With rev-vdW-DF2, we obtain for an ordered monolayer of the phosphonic acid C4H11O3P (R-PO(OH)2 → RPO3H* + ½ H2, R = butyl) on bare Ti(0001) surface (remark: not checked against measurements; r2SCAN+rVV10's magnetism here may be an artefact; a small difference, which magnifies errors; at one density or more, without spin, though the layer may be magnetic) a reaction energy ΔE_r per molecule inserted into the monolayer (from 3.85 to 4.49 molecules/nm², negative if downhill) of -4.4 eV. With r2SCAN+rVV10 on rev-vdW-DF2 geometries, we obtain for an ordered monolayer of the amine C18H39N (R-NH2 → RNH2*, R = octadecyl) on clean rutile SnO2(110) (remark: not checked against measurements; sensitive to the slab's thickness; a small difference, which magnifies errors) a reaction energy ΔE_r per molecule inserted into the monolayer (from 2.33 to 3.11 molecules/nm², negative if downhill) of -2.8 eV. Calculations on an ordered monolayer of the thiol C6H6S (R-SH → RS* + H*, R = phenyl, H* on a surface anion) on unpassivated (0001) face of hexagonal La2O3 with r2SCAN+rVV10 on rev-vdW-DF2 geometries (remark: not checked against measurements; a small difference, which magnifies errors; at one density or more, includes a rearrangement of the surface) yield a reaction energy ΔE_r per molecule inserted into the monolayer (from 2.99 to 3.74 molecules/nm², negative if downhill) of -2.6 eV and a reaction energy ΔE_r per molecule inserted into the monolayer (from 3.74 to 4.99 molecules/nm², negative if downhill) of -0.3 eV. Calculations on an ordered monolayer of the thiol C10H5F17S (R-SH → RS* + H*, R = 1H,1H,2H,2H-perfluorodecyl, H* on a surface anion) on bare AlN(10-10) with BEEF-vdW on rev-vdW-DF2 geometries (remark: not checked against measurements; a small difference, which magnifies errors; at one density or more, a packing with broken molecules is lower, so the layer may not last) yield a reaction energy ΔE_r per molecule inserted into the monolayer (from 2.16 to 2.59 molecules/nm², negative if downhill) of -3.5 eV and a reaction energy ΔE_r per molecule inserted into the monolayer (from 2.59 to 3.24 molecules/nm², negative if downhill) of -4.9 eV. With rev-vdW-DF2, we obtain for an ordered monolayer of the sulfonic acid C18H38O3S (R-SO3H → RSO3* + H*, R = octadecyl, H* on a surface anion) on bare tetragonal SrTiO3(001), TiO2-ended (remark: not checked against measurements; a small difference, which magnifies errors) a reaction energy ΔE_r per molecule inserted into the monolayer (from 2.20 to 3.30 molecules/nm², negative if downhill) of -4.6 eV and a reaction energy ΔE_r per molecule inserted into the monolayer (from 3.30 to 4.95 molecules/nm², negative if downhill) of -2.2 eV. Calculations on an ordered monolayer of the thiol C12H23F3S (R-SH → RS* + H*, R = 12,12,12-trifluorododecyl, H* on a surface anion) on bare GaN(10-10) with BEEF-vdW on rev-vdW-DF2 geometries (remark: not checked against measurements; a small difference, which magnifies errors) yield a reaction energy ΔE_r per molecule inserted into the monolayer (from 2.43 to 3.04 molecules/nm², negative if downhill) of -3.2 eV and a reaction energy ΔE_r per molecule inserted into the monolayer (from 3.04 to 4.06 molecules/nm², negative if downhill) of -3.0 eV. Calculations on an ordered monolayer of the phosphonic acid C6H2F5O3P (R-PO(OH)2 → RPO3H* + H*, R = pentafluorophenyl, H* on a surface anion) on bare monoclinic HfO2(-111) substrate with optB88-vdW on rev-vdW-DF2 geometries (remark: not checked against measurements; a small difference, which magnifies errors; at one density or more, protons moved, so the layer isn't quite the equation's product) yield a reaction energy ΔE_r per molecule inserted into the monolayer (from 2.29 to 3.44 molecules/nm², negative if downhill) of -3.1 eV. Calculations on an ordered monolayer of the thiol C10H5F17S (R-SH → RS* + ½ H2, R = 1H,1H,2H,2H-perfluorodecyl) on bare tetragonal W2N(001), of the β-Mo2N type with optB88-vdW on rev-vdW-DF2 geometries (remark: not checked against measurements; the uncoated surface has a lower, rebuilt form; a small difference, which magnifies errors) yield a reaction energy ΔE_r per molecule inserted into the monolayer (from 2.18 to 2.73 molecules/nm², negative if downhill) of -3.7 eV and a reaction energy ΔE_r per molecule inserted into the monolayer (from 2.73 to 3.64 molecules/nm², negative if downhill) of -3.4 eV. With optB88-vdW on rev-vdW-DF2 geometries, we obtain for an ordered monolayer of the sulfonic acid C4H10O3S (R-SO3H → RSO3* + H*, R = butyl, H* on a surface anion) on clean β-Ga2O3 (010) surface (remark: not checked against measurements; the uncoated surface has a lower, rebuilt form; a small difference, which magnifies errors) a reaction energy ΔE_r per molecule inserted into the monolayer (from 1.46 to 2.91 molecules/nm², negative if downhill) of -3.0 eV and a reaction energy ΔE_r per molecule inserted into the monolayer (from 2.91 to 4.37 molecules/nm², negative if downhill) of -2.8 eV. With rev-vdW-DF2, we obtain for an ordered monolayer of the amine C12H27N (R-NH2 → RNH2*, R = dodecyl) on bare Ag(111) surface (remark: not checked against measurements; a small difference, which magnifies errors; at one density or more, not every molecule is bonded to the surface) a reaction energy ΔE_r per molecule inserted into the monolayer (from 4.63 to 5.56 molecules/nm², negative if downhill) of -2.1 eV. Calculations on an ordered monolayer of the carboxylic acid C13H23F3O2 (R-COOH → RCOO* + ½ H2, R = 12,12,12-trifluorododecyl) on bare Au(111) surface with optB88-vdW on rev-vdW-DF2 geometries (remark: not checked against measurements; without the herringbone reconstruction; a small difference, which magnifies errors) yield a reaction energy ΔE_r per molecule inserted into the monolayer (from 3.43 to 3.92 molecules/nm², negative if downhill) of -0.9 eV and a reaction energy ΔE_r per molecule inserted into the monolayer (from 3.92 to 4.58 molecules/nm², negative if downhill) of -1.9 eV. With BEEF-vdW on rev-vdW-DF2 geometries, we obtain for an ordered monolayer of the alcohol C18H38O (R-OH → RO* + ½ H2, R = octadecyl) on bare Ir(111) surface (remark: not checked against measurements; a thicker slab probably binds a little more strongly; a small difference, which magnifies errors) a reaction energy ΔE_r per molecule inserted into the monolayer (from 3.93 to 4.49 molecules/nm², negative if downhill) of -0.3 eV and a reaction energy ΔE_r per molecule inserted into the monolayer (from 4.49 to 5.24 molecules/nm², negative if downhill) of -3.1 eV. Calculations on an ordered monolayer of the sulfonic acid C6H6O3S (R-SO3H → RSO3* + H*, R = phenyl, H* on a surface anion) on bare rutile TiO2(110) with r2SCAN+rVV10 on rev-vdW-DF2 geometries (remark: not checked against measurements; sensitive to the slab's thickness; a small difference, which magnifies errors) yield a reaction energy ΔE_r per molecule inserted into the monolayer (from 2.61 to 3.49 molecules/nm², negative if downhill) of -1.5 eV. Calculations on an ordered monolayer of the thiol C18H38S (R-SH → RS* + ½ H2, R = octadecyl) on bare Ru(0001) with optB88-vdW on rev-vdW-DF2 geometries (remark: not checked against measurements; a small difference, which magnifies errors) yield a reaction energy ΔE_r per molecule inserted into the monolayer (from 3.97 to 4.54 molecules/nm², negative if downhill) of -4.1 eV and a reaction energy ΔE_r per molecule inserted into the monolayer (from 4.54 to 5.29 molecules/nm², negative if downhill) of -3.0 eV. Calculations on an ordered monolayer of the phosphonic acid C2H7O3P (R-PO(OH)2 → RPO3H* + ½ H2, R = ethyl) on bare Cu(100) surface with BEEF-vdW on rev-vdW-DF2 geometries (remark: not checked against measurements; a small difference, which magnifies errors) yield a reaction energy ΔE_r per molecule inserted into the monolayer (from 3.94 to 4.51 molecules/nm², negative if downhill) of -1.4 eV. With optB88-vdW on rev-vdW-DF2 geometries, we obtain for an ordered monolayer of the aminosilane C8H21NSi (O-H* + R-SiMe2(NMe2) → O-SiMe2R* + HNMe2, R = butyl) on hydroxylated wurtzite ZnO(0001), with 5.6 bridging OH per nm² (remark: not checked against measurements; the polar slab has an unscreened field; a small difference, which magnifies errors) a reaction energy ΔE_r per molecule inserted into the monolayer (from 2.22 to 2.77 molecules/nm², negative if downhill) of -1.6 eV. With r2SCAN+rVV10 on rev-vdW-DF2 geometries, we obtain for an ordered monolayer of the alkyne C10H18 (R-C≡CH → RCC* + ½ H2, R = octyl) on bare Pt(111) surface (remark: not checked against measurements; a small difference, which magnifies errors) a reaction energy ΔE_r per molecule inserted into the monolayer (from 3.75 to 4.28 molecules/nm², negative if downhill) of -1.3 eV and a reaction energy ΔE_r per molecule inserted into the monolayer (from 4.28 to 5.00 molecules/nm², negative if downhill) of -2.6 eV. Calculations on an ordered monolayer of the phosphonic acid C6H7O3P (R-PO(OH)2 → RPO3H* + ½ H2, R = phenyl) on bare Re(0001) surface with r2SCAN+rVV10 on rev-vdW-DF2 geometries (remark: not checked against measurements; a small difference, which magnifies errors) yield a reaction energy ΔE_r per molecule inserted into the monolayer (from 3.81 to 4.36 molecules/nm², negative if downhill) of -3.4 eV and a reaction energy ΔE_r per molecule inserted into the monolayer (from 4.36 to 5.08 molecules/nm², negative if downhill) of -3.7 eV. With BEEF-vdW on rev-vdW-DF2 geometries, we obtain for an ordered monolayer of the aminosilane C16H37NSi (O-H* + R-SiMe2(NMe2) → O-SiMe2R* + HNMe2, R = dodecyl) on Si(111), with one OH on each top Si atom (remark: not checked against measurements; a small difference, which magnifies errors) a reaction energy ΔE_r per molecule inserted into the monolayer (from 2.23 to 2.61 molecules/nm², negative if downhill) of -1.5 eV. Calculations on an ordered monolayer of the carboxylic acid C9H18O2 (R-COOH → RCOO* + ½ H2, R = octyl) on bare W(110) with BEEF-vdW on rev-vdW-DF2 geometries (remark: not checked against measurements; a small difference, which magnifies errors; at one density or more, a carboxylate has bent over, and binds through its carbon too) yield a reaction energy ΔE_r per molecule inserted into the monolayer (from 4.04 to 4.72 molecules/nm², negative if downhill) of -1.3 eV. With optB88-vdW on rev-vdW-DF2 geometries, we obtain for an ordered monolayer of the thiol C11H25NS (R-SH → RS* + H*, R = 11-aminoundecyl, H* on a surface anion) on bare monoclinic WO3(001) substrate (remark: not checked against measurements; a small difference, which magnifies errors; at one density or more, protons moved, so the layer isn't quite the equation's product) a reaction energy ΔE_r per molecule inserted into the monolayer (from 1.84 to 3.69 molecules/nm², negative if downhill) of -2.4 eV.